When Ga2AlPAs2 (Imm2) is calculated with GW (G0W0@r2SCAN), the calculated E<sub>gap</sub> is 1.92 eV. When a neutral Ag antisite on the Cu site (Ag<sub>Cu</sub>) (site 1 of 2) in AgCu<sub>2</sub>I<sub>4</sub> (I-4) (35-atom host supercell) is calculated with r2SCAN+SOC, the near-Fermi-level density of states (DOS, window half-width ≈ 0.4 eV) is 0.665 states/eV per atom. We ran rVV10 on a Bi-for-Te substitution (Bi<sub>Te</sub>) (site 3 of 6) in MgHg<sub>2</sub>Te<sub>3</sub> (P3m1) (1 out of 18) (remark: doubtful: it includes the strain energy of another functional's geometry) and found that its ΔE<sub>sub</sub> is 1.33 eV. We ran r2SCAN+D3(BJ) on a (010) slab of monoclinic Cu₂CdGeSSe₃ (Cm) (slab thickness = 4.0 Å) and found that its calculated smallest direct gap is 1.994 eV. We ran r2SCAN on a neutral vacant Sn site (Va<sub>Sn</sub>) in Si<sub>5</sub>Ge<sub>4</sub>Sn (C2) (40-atom host supercell) and found that its mean outward relaxation of the nearest neighbours around the defect is -0.270 angstrom and its largest displacement of a host atom is 0.449 angstrom. We ran MS-PBEl on Pt12SiGe3 (Cm) and found that its near-Fermi-level density of states (DOS, window half-width ≈ 0.4 eV) is 0.360 states/eV per atom. When substitutional In (In<sub>Ag</sub>) in Ag (1 out of 27) is calculated with r2SCAN (remark: doubtful), the near-Fermi-level density of states (DOS, window half-width ≈ 0.4 eV) is 0.304 states/eV per atom. We ran HSE06 on MgLa<sub>2</sub> (P4/mmm) and found that its near-Fermi-level density of states (DOS, window half-width ≈ 0.2 eV) is 0.971 states/eV per atom. When a (110) film of YSc<sub>2</sub>Ni<sub>3</sub> (thickness: approx. 9 Å) is calculated with HSE06, the work function is 3.30 eV. We ran r2SCAN on the (11-20) face of NiAu<sub>2</sub>Sb<sub>6</sub> (P-31m) (t<sub>film</sub> = 6.8 Å) and found that its γ<sub>surf</sub> is 0.46 J/m^2. We ran r2SCAN+rVV10 on a Zn-for-Au substitution (Zn<sub>Au</sub>) in KAuSe (Cmcm) (1 out of 8) (remark: doubtful: a missing or small moment may come from starting with too little spin, or none) and found that its ΔE<sub>sub</sub> is 1.32 eV. We ran HISS on the (110) face of Pb<sub>5</sub>Se<sub>4</sub>Te (I4/mmm) (t<sub>film</sub> = 12.4 Å) and found that its calculated E<sub>gap</sub> is 1.51 eV.